monoclinic Na3YPu2Te6 (#12) by r2SCAN+rVV10 -> distance between the nearest yttrium and tellurium atoms 3.09 Å, distance between the nearest plutonium and tellurium atoms 3.14 Å, distance between the nearest sodium and tellurium atoms 3.21 Å